Computed values

SevenNet-0 (machine-learned potential) gives InGa3N4 (#160) ([1-100]–[11-20] shear strain: +2.25%) (remark: without LO-TO splitting) a highest phonon wavenumber at q = 0 (without LO–TO splitting) of 653 cm-1. DFT (PBEsol) predicts that yttrium pyrogermanate (Y2Ge2O7) (#12) has a formation energy from the elements of -2.67 eV/atom. TASK gives CaMgTe2 (#166) (-3.6% (0001) biaxial strain, out-of-plane dimension fixed) a computed band gap of 2.68 eV. rSCAN gives TaAgCo2 (#123) (remark: doubtful) an average band velocity magnitude at E_F of 2.780 10⁵ m/s. DFT (PBEsol) gives Mg2GeSe4 (#121) (remark: doubtful) a harmonic average of the effective mass of holes over crystal directions of 1.224 mₑ. GFN1-xTB (tight binding) predicts that Al5P4As (R3m) has a volume of 21.5 Å3/atom. hybrid DFT (HSE06) predicts that SrAlF6 (#225) has a bulk modulus of 50 GPa. DFT (LDA) predicts that Rb3Na3As2 (#166) has a formation energy from the elements of -0.33 eV/atom. hybrid DFT (HSE06) predicts that Heusler Co2FeSi (+2.25% (001) biaxial strain, out-of-plane dimension fixed) has a computed band gap of 0.00 eV. DFT (LDA) gives BaCuSn (P63/mmc) a volume of 27.9 Å3/atom. DFT (PBEsol) predicts that ZrTiPd (#129) has a volume of 17.5 Å3/atom. WC gives RbAg2RhF6 (R-3) (+1.6% biaxial strain in the (11-20) plane, other dimensions held) a computed minimum direct band gap of 1.729 eV. DFT (LDA) predicts that Ta2NbCN2 (#40) (in the Ta2VCN2 lattice) has an average DOS within approximately ±0.4 eV of the Fermi level of 0.246 states/eV per atom. DFT (PBEsol) predicts that Ta4W (#166) (in the V4W lattice) has a computed band gap of 0.00 eV. PBEsol+D3 predicts that Br3F (#36) has a volume of 25.3 Å3/atom. DFT (r2SCAN) gives AgAlSeTe (#9) a formation energy from the elements of -0.58 eV/atom. SCAN+rVV10 gives MgRhPtAu (#47) a formation energy from the elements of -0.46 eV/atom. HISS gives rutile stannic oxide (+1.5% (100) biaxial strain) a minimum optical phonon frequency ω_min at the Γ point (imaginary modes negative) of 149.6 cm-1. DFT (r2SCAN) gives BaRaSe2 (#47) (superlattice with a 3 + 3 repeat) a volume of 38.4 Å3/atom. hybrid DFT (HSE06) predicts that HfTiGe2O8 (I-4) has a computed minimum direct band gap of 4.363 eV. hybrid DFT (HSE06) gives HgTe (P42/mnm) (+1.5% biaxial strain in the (001) plane, other dimensions held) an energy difference ΔE with respect to the unstrained lattice of 3.874 meV atom⁻¹ and an average in-plane normal stress (+ tensile, − compressive) of 1.075 GPa. N12 gives CaPdAgSi2 (I-4m2) a computed band gap of 0.00 eV. PET-OMat-S (machine-learned potential) gives Cd3HgSb4As4 (R3m) a volume of 27.2 Å3/atom. GW (G₀W₀@r2SCAN) gives NaAlAsH (#186) ([11-20] axis strained uniaxially by +2%) a computed minimum direct band gap of 3.665 eV.